PBEsol gives NbTaAl10 (#149) an electrical resistivity at 300 K of 59.5 micro-ohm cm. PET-OMat-S (machine-learned potential) predicts that Ba4Tl3InBi4 (Cm) (remark: without LO-TO splitting) has a highest optical phonon frequency at Γ of 104 1/cm. WC gives SrCaMo2O8 (#82) a m_e* of 2.55 m_0. N12 gives TiZrTa2Si2 (I4mm) an E_f of -0.78 eV/atom.